Calculated properties

Formula; Case; Method; Shortest bond between an Ru atom of the adsorbate and an Ru atom of the surface [angstrom]; Minimum adsorbate–surface O–Ru distance [angstrom]; Maximum Ru-O bond length within the adsorbate [angstrom]
RuO4 adsorbed on O-precovered Ru(0001) with 9.8 O atoms per nm²; supercell area of 1.02 nm²; rev-vdW-DF2; 2.94; 1.97; 1.95